H8 Lu1 N4 Rb1 (#15) | r²SCAN | hole mass 13° off the c-axis 2.7 m_e | effective mass of holes at 13° to the bc-plane normal 7.3 m_e | hole effective mass along b 7.4 m_e
rubidium yttrium scandium telluride (Rb<sub>3</sub>Y<sub>2</sub>ScTe<sub>6</sub>) (#12) | r2SCAN+rVV10 | effective mass of electrons at an angle of 2° to the normal of the ab plane 0.92 m_e | electron effective mass perpendicular to that direction 0.52 m_e
Th-Pd-In compound Th<sub>2</sub>Pd<sub>2</sub>In (#127) | r²SCAN | main component V<sub>zz</sub> of the EFG tensor at Th 3.27 ×10²¹ V/m² | Th quadrupolar asymmetry parameter η<sub>Q</sub> 0.49 | magnitude of the Th quadrupole coupling constant 246 MHz | maximum thorium nuclear quadrupole resonance (NQR) frequency 70.6 MHz | main component V<sub>zz</sub> of the EFG tensor at Pd 12.4 ×10²¹ V/m² | Pd quadrupolar asymmetry parameter η<sub>Q</sub> 0.33
β-Cs<sub>2</sub>CdI<sub>4</sub> | r2SCAN+rVV10 | Cs 5p orbital occupancy per atom 6.0 | centroid of the occupied Cs 5p PDOS (E<sub>VBM</sub> = 0) -7.43 eV | Cd 4d orbital occupancy per atom 10 | centroid of the occupied Cd 4d PDOS (E<sub>VBM</sub> = 0) -7.69 eV | I 5p orbital occupancy per atom 5.6 | centroid of the occupied I 5p PDOS (E<sub>VBM</sub> = 0) -1.11 eV
ordered Hg<sub>0.5</sub>Cd<sub>0.5</sub>Se (#31) | r2SCAN+rVV10 | hole effective mass along the a axis 0.44 m_e | c-axis hole effective mass 0.74 m_e | hole effective mass along b 1.2 m_e
As3 Te1 Y4 (#194) | r2SCAN+rVV10 | closest Y–As contact distance 2.83 Å | closest Y–Te contact distance 3.15 Å
Pd6InSb (P4/mmm) | r²SCAN | atomic volume 16.1 A^3/atom
Ca-Mg-Cu compound Ca<sub>4</sub>MgCu (#216) | r²SCAN | bulk modulus B 26 GPa
magnesium gold fluoride (MgAu<sub>2</sub>F<sub>12</sub>) (#115) | r2SCAN+rVV10 | hole effective mass in the ab plane 5.4 m_e | c-axis hole effective mass 3.4 m_e
Co-Ir compound CoIr<sub>2</sub> (#71) | r²SCAN | (ρλ)_max (worst transport axis) 6.55 ×10⁻¹⁶ Ω m² | degree of spin polarization of the current -16 %
Ni1 P1 S1 (#31) | r²SCAN | orbital-resolved DOS at E<sub>F</sub> for Ni 3d (eV⁻¹ per Ni atom) 0.74 | orbital-resolved DOS at E<sub>F</sub> for P 3p (eV⁻¹ per P atom) 0.32 | orbital-resolved DOS at E<sub>F</sub> for S 3p (eV⁻¹ per S atom) 0.23
strontium lanthanum silver selenide (Sr<sub>2</sub>LaAgSe<sub>4</sub>) (#10) | r2SCAN+rVV10 shifted to the HSE06 gap | long-wavelength index of refraction 2.42 | high-frequency dielectric constant 5.87 | refractive index n (λ = 589 nm) 2.60 | birefringence in the long-wavelength limit 0.042 | refractive-index anisotropy at 589 nm 0.053 | direct optical absorption onset E<sub>onset</sub> at 1 μm⁻¹ 2.87 eV